Computed values

amorphous InGaZnO4 of low density (5.24 g/cm³), O atom (bonded to 2 Ga and 2 Zn; 3.78 Å from the defect) at an O vacancy holding one H (charge -1; as H on metal; the missing O was bonded to 2 In and 2 Zn; nearest metals In at 1.7 Å, Zn at 1.8 Å, In at 2.1 Å, Zn at 2.3 Å and Ga at 3.4 Å)
functional: r2SCAN meta-GGA
remark: such values missed their lab check; a learned potential made the glass; it may ionize in a larger cell; metals trap two of the electrons, and in HSE06 such forms are almost never as stable as charge +1
C_Q(¹⁷O): -2.99 MHz
quadrupole asymmetry parameter η: 0.48

amorphous In-Ga-Zn oxide (In:Ga:Zn = 1:1:2), O atom (neighbours Zn at 1.98 Å (which has 4 O), In at 2.13 Å (4 O), In at 2.26 Å (6 O), In at 2.34 Å (5 O); 2.13 Å from the defect) at an O vacancy holding one H (charge 0; as H on metal; the missing O was bonded to 1 In, 1 Ga and 2 Zn; nearest metals Zn at 1.9 Å, Ga at 2.0 Å, In at 2.1 Å, Zn at 2.3 Å and Zn at 3.4 Å)
functional: LAK on r2SCAN geometries
remark: a learned potential made the glass; it may ionize in a larger cell; this form is never the stable one in HSE06
integrated s spin density within the atom's PAW sphere: 0.007 electrons
on-site p spin magnetisation within the PAW radius: 0.065 electrons